DFT results

crystal; space group; theory; bulk resistivity at room temperature [μΩ cm]
tetragonal ZrGa2Ge; I4/mmm, #139; DFT-r2SCAN; 32.4